First-principles data

formula & symmetry & case & method & remark & result \\
\hline
complexation of aqueous [MoOF(OH)2(H2O)2] by HF to form [MoOF2(OH)(H2O)2] with loss of H2O & - & - & PBE0-D3(BJ)/SMD//B3LYP-D4 with no outer waters & not checked against measurements, and ωB97M-V/SMD's mean absolute error on binding constants is 8.1 log units; a structure keeps a stray imaginary mode & log K at 25 °C 5.1 \\
initially bare Si(100), with buckled dimers (p(2×2)), then modified (added Cl: 5.1 per nm²) & - & recoil ejection of Cl from the surface, kick along the outward normal to the Cl atom, which has 1 Cl-Si bond to the surface and is outermost, 1.18 nm² cell at 0 K, one trajectory after a recoil of 5.105 eV & r2SCAN molecular dynamics & - & maximum attractive force on the departing Cl atom 2.71 eV/Å; Cl height change z − z0 at the peak restoring force 0.60 Å; polar ejection angle θ as the Cl clears the surface 23 deg; kinetic energy of the outgoing chlorine atom transverse to the surface normal as it comes free 0.06 eV; slab KE as Cl clears the surface 0.36 eV; largest displacement of any substrate atom when the chlorine atom breaks free of the surface 0.47 Å \\
wurtzite AlN with 27.1% Sc on the cation sublattice & - & stress-free, one quasi-random Al35Sc13N48 cell & r2SCAN+rVV10 & - & cell volume normalized per cation site 22.60 Å³; c/a ratio 1.551; average internal parameter u 0.3911 \\
clean Si(001)-(2×1) & - & reaction PH3(g) → PH2* + H* (dissociative adsorption; PH2 goes to the Si atom and H to the Sb atom) at the two atoms of one dimer (bare Si and bare Sb), 2.36 nm² cell & RPBE//r2SCAN+rVV10 & not checked against measurements & reaction energy from separated reactants to product -0.08 eV \\
clean TiN (100) facet & - & reaction HfCp(NMe2)3 → Hf(C5H5)(NMe2)2* + NMe2* (HfCp(NMe2)3 = (cyclopentadienyl)tris(dimethylamido)hafnium), 1.16 nm² cell & optB88-vdW//r2SCAN+rVV10 & r2SCAN+rVV10 missed its lab check on barriers; a higher saddle may lie on the way; crowded by its periodic images & Ea from the adsorbed state 0.89 eV; apparent barrier (transition state vs. separated reactants) -1.06 eV \\
Si (Fd-3m) with Pb on 3.12% of the Si sites (1.5×10²¹ cm⁻³) & - & periodic array of neutral dopants, at the undoped r2SCAN lattice, no spin-orbit coupling & HSE06 on r2SCAN geometries & this method missed its lab check; other states lie between the host-like edges & calculated Δ(EC − EV) on doping for the host-like band edges -0.136 eV \\
clean Pt(111) surface & - & one impact of a neutral 14.3 eV Xe atom, incident at 45° from the normal, on a line that passes 0.89 Å from Pt at the top and 1.11 Å from Pt at the top, slab at 0 K, depths below the host's highest atom, negative above it & r2SCAN molecular dynamics & one trajectory, not a mean & nearest-neighbor distance dNN of the projectile at 87.8 fs 1.95 Å; nearest-neighbor distance dNN of the projectile at 95.7 fs 2.10 Å; nearest-neighbor distance dNN of the projectile at 140.4 fs 3.18 Å; nearest-neighbor distance dNN of the projectile at 182.4 fs 3.53 Å; nearest-neighbor distance dNN of the projectile at 203.4 fs 3.85 Å; nearest-neighbor distance dNN of the projectile at 245.5 fs 4.74 Å \\
an isolated pair of neutral Tc and Hf atoms & - & lowest electronic state found, head-on collision, by centre-of-mass energy & scalar-relativistic MP2 & not checked against measurements & classical turning point at 300 eV 0.927 Å; classical turning point at 1000 eV 0.704 Å; classical turning point at 3000 eV 0.521 Å \\
low-density non-crystalline InGaZnO4 (mass density 4.75 g/cm³) & - & O atom (bonded to 2 In and 2 Ga; 3.58 Å from the defect) at an O vacancy (charge 0; the missing O was bonded to 3 In; nearest metals In at 1.9 Å, In at 2.1 Å, In at 2.4 Å, Ga at 3.3 Å and Ga at 3.6 Å) & DFT (r2SCAN) & such values missed their lab check; a learned potential made the glass & C_Q (e²qQ/h) of ¹⁷O 3.03 MHz; EFG tensor asymmetry 0.46 \\
C & Fd-3m & coherent twin boundary on (111), with 10×10²⁰ free electrons per cm³ & PBEsol on r2SCAN geometries & not checked against measurements & planar fault energy 132 mJ/m² \\
amorphous multicomponent oxide with In, Ga and Zn cations in a mole ratio of 1:3:2 & - & O atom (bonded to 1 In, 1 Ga and 1 Zn; 3.83 Å from the defect) at interstitial H (charge +1; as a hydroxyl; nearest metals Ga at 2.4 Å, In at 2.7 Å, In at 2.7 Å, Ga at 3.0 Å and Zn at 3.3 Å) & DFT (r2SCAN) & not checked against measurements; a learned potential made the glass; without the cell's charged background, about 0.2 eV higher per unit of positive charge; with the core hole its sign may differ & ΔEB(O 1s, initial state) with respect to the pristine-film O average 0.25 eV; initial-state O 1s core-level binding energy shift relative to the same atom in the defect-free structure 0.20 eV \\
Y–Sb pair (neutral atoms, isolated) & - & lowest electronic state found, spin-unrestricted & scalar-relativistic r2SCAN & - & expectation value of the S² operator with the atoms 1.3 Å apart 2.01; expectation value of the S² operator with the atoms 1.4 Å apart 2.01; expectation value of the S² operator with the atoms 1.5 Å apart 2.01; expectation value of the S² operator with the atoms 1.6 Å apart 2.01; expectation value of the S² operator with the atoms 1.8 Å apart 0.74; expectation value of the S² operator with the atoms 2 Å apart 0.35 \\
interstitially dissolved oxygen just under the stepped (211) face of iridium & - & the most weakly bound atom of an adsorbed layer of 9.6 O atoms/nm² (7 per cell), with the others left on the surface, most stable site 2.15 to 4.3 Å deep & rev-vdW-DF2 & - & maximum displacement of a substrate atom due to all O atoms in the supercell 0.34 Å; host-lattice strain energy per cell due to all O atoms 3.19 eV \\
Ru & P63/mmc & Ga replacing Ru at the I1 fault, (0001) plane, & DFT (r2SCAN) & this method missed its lab check; the reference site may not be converged & Δγ per 1% of sites (dilute random solution estimate) -15.7 mJ/m² \\
the gas-phase reaction Mn(SiH3)(CO)5 → Mn(SiH3)(CO)4 + CO & - & - & a collision-limit estimate on ωB97M(2)//PBE0-D3(BJ) & not checked against measurements & log10 of the upper-bound first-order rate constant (s⁻¹) in the high-pressure limit at 200 °C -6.4; log10 of the upper-bound first-order rate constant (s⁻¹) in the high-pressure limit at 300 °C -2.2; log10 of the upper-bound first-order rate constant (s⁻¹) in the high-pressure limit at 400 °C 0.8 \\
amorphous In-Ga-Zn oxide (In:Ga:Zn = 5:1:6) & - & random O atom, defect-free & LAK with a full core hole on r2SCAN geometries & such values missed their lab check; a learned potential made the glass & center of gravity of the O K-edge absorption between 528 and 548 eV, averaged over the 5 sites with 3 In and 1 Zn nearest neighbors (1 eV broadening, calibrated against the experimental ZnO peak) 538.24 eV; center of gravity of the O K-edge absorption between 528 and 548 eV, averaged over the 5 sites with 1 In and 3 Zn nearest neighbors (1 eV broadening, calibrated against the experimental ZnO peak) 538.55 eV \\
a single Ru adatom on two layers of pseudomorphic Mo on W(110) & - & - & RPBE & the same calculation in r2SCAN+rVV10 missed its lab check on metal adatoms; the added element's arrangement is assumed & adatom binding energy relative to the free atom (negative = bound) -5.715 eV \\
amorphous Al2O3 surface at a coverage of 7.2 F atoms per nm² & - & surface Al atom (bonded to F and 4 O, and to F of the adsorbate; 3.3 Å below the adsorbate-free surface's top heavy atom) beside intact adsorbed BF3, coverage 0.90 per nm² & r2SCAN ΔSCF on r2SCAN+rVV10 geometries & its lab check passed, but had no case like this; one small patch, and a learned potential made the glass; the surface is metastable, as it has a lower form; a bond of the surface opens & aluminum 2p3/2 core-electron binding energy shift (ΔCEBE) from the same level in the substrate 0.39 eV; Al 2p3/2 initial-state shift vs. the substrate line 0.23 eV; screening component of the substrate-referenced aluminum 2p3/2 binding-energy shift 0.16 eV \\
monoclinic HfO2 & - & Si(Hf) center, charge +1, C1 symmetry & DFT (r2SCAN) & - & average distance between the defect Si atom and 3 neighboring O atoms 1.746 Å; total spin magnetic moment 1 Bohr magnetons \\
α-cristobalite SiO2(101) slab with single (Q3) silanols at a coverage of 4.9 nm⁻² & - & Hf atom (in C11H13Hf; bonded to 11 C, and to O of the surface) of the adsorbed product of the step O-H* + HfCp2Me2 → O-Hf(C5H5)2Me* + CH4, coverage 0.61 per nm² & r2SCAN ΔSCF on r2SCAN+rVV10 geometries & its lab check passed, but had no case like this; its calibration, in a metal, may not carry over; the product may have lower forms; less sure for a transition metal in a compound & Hf 4f7/2 binding energy (referenced to the vacuum level of the adsorbate-free surface, calibrated to one measured line) 21.50 eV \\
gas-phase reaction BCl2(OSiH3) → BCl(OSiH3) + Cl & - & - & ωB97M-V//PBE0-D3(BJ) & not checked against measurements & bond dissociation enthalpy at 298 K 509.2 kJ/mol; Gibbs free energy change of the reaction at 298 K and 1 bar 466 kJ/mol; Gibbs free energy change of the reaction at 500 K and 1 bar 437 kJ/mol; Gibbs free energy change of the reaction at 700 K and 1 bar 408 kJ/mol \\
MnP-type NiSi & - & Au(Ni)–V(Ni) complex, in the lowest form on its migration path & RPBE & a rival form or path lies close; not checked against measurements & lowest eigenvalue of the elastic dipole tensor (positive for lattice expansion) 5.8 eV; middle principal value of the elastic dipole tensor Pij (positive = expands the crystal) 6.0 eV; P1 (elastic dipole principal values ordered P1 ≥ P2 ≥ P3, positive for dilatation of the crystal) 6.0 eV \\
4-layer MoS2 film with an AbA/BcB/AbA/BaB stacking sequence & - & sites lettered from the bottom, anions in capitals & HSE06 on r2SCAN+rVV10 geometries & not checked against measurements & layer-resolved CBM weight (layer 1, numbered bottom to top) 0.00 %; layer-resolved CBM weight (layer 2, numbered bottom to top) 0.00 %; layer-resolved CBM weight (layer 3, numbered bottom to top) 100 %; layer-resolved CBM weight (layer 4, numbered bottom to top) 0.00 % \\
hexagonal La2O3 & P-3m1 & V(La)–H(i) complex, charge -2 & DFT (r2SCAN) & such values missed their lab check & defect-induced change in the 1s binding energy of one oxygen atom 1.5 Å from the center of the defect (initial-state model, relative to the perfect crystal) 0.83 eV; initial-state chemical shift of the O 1s binding energy with respect to the defect-free host, averaged over 2 atoms located 2.7 Å from the center of the defect -0.56 eV; defect-induced change in the 1s binding energy of one oxygen atom 2.9 Å from the center of the defect (initial-state model, relative to the perfect crystal) -0.44 eV; defect-induced change in the 1s binding energy of one oxygen atom 3.0 Å from the center of the defect (initial-state model, relative to the perfect crystal) -0.46 eV; defect-induced change in the 1s binding energy of one oxygen atom 3.2 Å from the center of the defect (initial-state model, relative to the perfect crystal) -0.48 eV; defect-induced change in the 1s binding energy of one oxygen atom 3.6 Å from the center of the defect (initial-state model, relative to the perfect crystal) -0.46 eV \\
OH adlayer on the Si/Ti-terminated Ti5Si3(0001) surface & - & 1.44 nm² cell & RPBE//rev-vdW-DF2 & not checked against measurements; the surface itself rearranges; its magnetic state may differ from rev-vdW-DF2's & average formation energy per adsorbate at a coverage of 8.3 nm⁻², relative to gas-phase H2O and H2 -0.85 eV; average formation energy per adsorbate at a coverage of 12.5 nm⁻², relative to gas-phase H2O and H2 -0.63 eV \\
(10-10) 180° domain wall in R3c LiNbO3 & - & the X wall, at -2% biaxial strain across the polar axis & DFT (PBEsol) & not checked against measurements & wall energy 174.8 mJ/m²; energy barrier for domain-wall motion by one step, per unit area 27.2 mJ/m²; polarisation change across the domain wall 169.0 μC/cm2 \\
amorphous In-Ga-Zn oxide (In:Ga:Zn = 1:1:4) & - & In atom (neighbours O at 2.09, 2.11, 2.24, 2.34 and 2.49 Å; nearest metal Zn at 2.94 Å; 1.93 Å from the defect) with the most spin in its sphere at an O vacancy (charge +1; the missing O was bonded to 1 In, 1 Ga and 1 Zn; nearest metals In at 1.9 Å, Zn at 2.2 Å, Ga at 2.8 Å, Zn at 3.1 Å and Zn at 3.3 Å) & LAK on r2SCAN geometries & not checked against measurements; a learned potential made the glass; it may ionize in a larger cell; the isotropic part lacks core polarization; this form is never the stable one in HSE06 & ¹¹⁵In hyperfine tensor average (Axx + Ayy + Azz)/3 4014 MHz; ¹¹⁵In HFCC (smallest-magnitude principal component) 3949 MHz; intermediate-magnitude principal value of the ¹¹⁵In hyperfine tensor 3952 MHz; strongest principal hyperfine coupling to the indium-115 nucleus 4142 MHz \\
one Cs atom on free-standing pristine monolayer 1T-PtSe2 & - & at the transition state for passing through & r2SCAN+rVV10 & - & distance from the sheet's mid-plane 0.44 Å; QB(Cs) 0.74 e; Hirshfeld-partitioned spin magnetization on Cs 0.03 Bohr magnetons; total magnetic moment 1 Bohr magnetons; shortest Cs-Pt distance 3.10 Å; shortest Cs-Se distance 3.13 Å \\
bare cubic TaN(100), distorted & - & reaction Mo(CO)6 → Mo(CO)5* + CO*, 1.54 nm² cell & RPBE//r2SCAN+rVV10 & not checked against measurements; a structure isn't fully relaxed; its electronic state is in doubt; the ideal slab's distortion is peculiar to this cell & ΔE_rxn (separated reactants → adsorbed products) -0.22 eV \\
gas-phase dissociative ionization e⁻ + TaCl4(OEt) → TaCl3(OEt) + Cl⁺ + 2 e⁻ & - & - & ωB97M-V//ωB97X-D3(BJ) & not checked against measurements & Eth (thermochemical, 0 K) 16.81 eV \\
gaseous AsI2 & - & name: arsenic diiodide & ωB97M-V//ωB97X-D3(BJ) & a ground state's spin is unsure & energy change on structural relaxation of the anion after vertical electron attachment -0.16 eV \\
strontium-doped Hf0.5Zr0.5O2, monoclinic P21/c polymorph, 3.12% cation-site substitution, 1.56% of O sites vacant as compensation & - & clamped to the polar phase's (001) plane at +3% biaxial strain, in its own lowest orientation, one quasi-random Zr16Hf15SrO63 cell & r2SCAN+rVV10 & not checked against measurements & ⟨ε^S⟩, static relative permittivity 19.1; static out-of-plane κ at fixed strain, long and twofold axes in the film plane 20.9; mean high-frequency relative permittivity 4.66; minimum principal static dielectric constant (clamped, constant strain) 16.3; intermediate principal static dielectric constant at constant strain 20.1; highest principal component of the static clamped-strain permittivity 20.9 \\